DFT results

Nb8V2Tc4O7 (niobium vanadium technetium oxide) (P4/mmm) | r2SCAN | enthalpy of formation: -1.58 eV/atom
intermetallic CoPt2 (Immm) | r2SCAN | net magnetization: 0.92 μB/atom
BiSn4PTe4(010) surface (Cm) | r2SCAN (remark: perhaps lowered by a distortion) | surface energy: 0.32 J m-2
intermetallic Pt4Zn3Ga (Pmmm) | optB86b-vdW | ρ: 15.05 g/cm^3 | formation energy ΔE_cp relative to the most competing phases: 19 meV atom⁻¹ | N(E_F): 0.21 per eV per atom
FeSi-type PdGa | r2SCAN | ρ: 9.92 g/cm^3 | formation energy ΔE_cp relative to the most competing phases: -75 meV atom⁻¹ | E_coh per atom: 4.13 eV/atom | N(E_F): 0.26 per eV per atom
Ba6CoIn2Ta3O18 (R-3m) | r2SCAN+rVV10 | net magnetization: 0.00 μB/atom
BaMgPt2O6 (Cmcm) | r2SCAN | incompressibility: 94 GPa
WSb2O6 (P-1) | Meep, on r2SCAN with the gap of HSE06 | efficiency η of a metalens zone (λ = 532 nm): 55 %
MgHgSn2P4 (magnesium mercury tin phosphide) (I-4) | r2SCAN+rVV10 | mean atomic volume: 24.9 Å³ per atom
Cs3AlO3 (P21/c), (120) surface | r2SCAN | surface energy: 0.26 J m-2
Sc2SbBr2(0001) surface (P-3m1) | r2SCAN | vacuum work function: 3.80 eV
MgSc2O4 (magnesium scandium oxide) (Fd-3m) | HSE06 | net magnetization: 0.00 μB/atom
2H-WTe2 | Boltzmann equation in r2SCAN+rVV10 | wave-like tunneling fraction of the lattice thermal conductivity at 300 K from the Boltzmann transport equation with r2SCAN: 0.15 % | lattice thermal conductivity anisotropy ratio κ_max/κ_min at 300 K (BTE, r2SCAN): 11.08 | lowest directional κ_L at 300 K (r2SCAN, phonon BTE): 2.36 W/(m·K) | average frequency-normalised phonon linewidth at 300 K (Boltzmann transport, r2SCAN): 0.33 % | r2SCAN orientation-averaged lattice thermal conductivity κ_lat at T = 300 K (dispersion included for layered and chain crystals): 18.2 W/(m·K)
CaGe2As2 (R-3m) | HSE06+D3 | enthalpy of formation: -0.49 eV/atom
Cs2Te2S (Cc), (001) surface | r2SCAN+rVV10 | surface energy: 0.24 J m-2
Ti9O2N4 (P-3c1) | r2SCAN | enthalpy of formation: -1.85 eV/atom
WRe3Co (Amm2) | r2SCAN | shear modulus: 108 GPa | E: 293 GPa
Ti2Be3Ge (titanium beryllium germanide) (P63/mmc) | r2SCAN | ρ: 4.55 g/cm^3 | formation energy ΔE_cp relative to the most competing phases: 78 meV atom⁻¹ | E_coh per atom: 4.48 eV/atom | N(E_F): 0.48 per eV per atom
SrY3Te4 (Pm-3m) | r2SCAN | lowest plasma energy ħω_p over all polarisations: 4.86 eV | ratio of the second-largest to the largest principal plasma energy: 1 | solar absorptance of a flat surface: 50 % | daylight transmittance at a film thickness of 200 nm: 17 % | −ε_1/ε_2 at 555 nm: 0.00 | reflectance at 555 nm: 4 %
Cs2CuVTe3S (P-1) | HSE06 | calculated VBM–CBM gap: 1.54 eV
BeGeN2 (Pmc21) | r2SCAN | κ_L along a at 300 K (BTE, r2SCAN): 116.08 W/(m·K) | lattice thermal cond. κ_latt ∥ b (T = 300 K, r2SCAN, Boltzmann eq.): 56.17 W/(m·K) | κ_L,c(300 K) from DFT (r2SCAN) + phonon BTE: 60.84 W/(m·K) | phonon mean-free-path at a normalised accumulated thermal conductivity of 0.5 at 300 K (Peierls–Boltzmann equation, r²SCAN): 184.4 nm | directionally averaged lattice thermal conductivity κ_l at 300 K for a monoisotopic composition (Peierls–Boltzmann equation, r2SCAN): 101.27 W/(m·K) | four-phonon contribution to the total scattering rate of heat-carrying phonons at 300 K (BTE, r2SCAN): 1.0 %
BaIr2B2 (barium iridium boride) (I4/mmm), (001)-oriented surface | r2SCAN | vacuum work function: 2.16 eV
InGa2AlBi2Sb2(11-20) surface (R3m) | r2SCAN | IP: 4.55 eV
Mn2FeO3 (manganese iron oxide) (I-4m2) | r2SCAN+U | enthalpy of formation: -1.76 eV/atom
PbCuOSe (P4/nmm) | r2SCAN | lowest plasma energy ħω_p over all polarisations: 0.78 eV | ratio of the second-largest to the largest principal plasma energy: 1 | solar absorptance of a flat surface: 65 % | daylight transmittance at a film thickness of 200 nm: 13 % | −ε_1/ε_2 at 555 nm: 0.00 | reflectance at 555 nm: 15 %
Tb3Cu3Sb4 (I-43d) | r2SCAN | shear modulus: 56 GPa | E: 137 GPa
Rb3NaEr2(IO3)F9 (R3m), gap: G0W0 | G0W0 from r2SCAN (remark: 4f levels left out) | calculated G0W0 direct quasiparticle gap: 8.33 eV
InAl3Bi3As (R3m) | r2SCAN | net magnetization: 0.00 μB/atom
RbGaTe2 (C2/c) | DD-RSH-CAM with spin-orbit coupling | calculated VBM–CBM gap: 2.51 eV
CsCoMn2O6 (cesium cobalt manganese oxide) (P-31m) | r2SCAN+U | ρ: 4.43 g/cm^3 | formation energy ΔE_cp relative to the most competing phases: -71 meV atom⁻¹
Hg(IO3)2 (P21/c) | r2SCAN+rVV10 | shear modulus: 16 GPa | E: 43 GPa
Cu2CdSiSe4 (I-42m) | r2SCAN | net magnetization: 0.00 μB/atom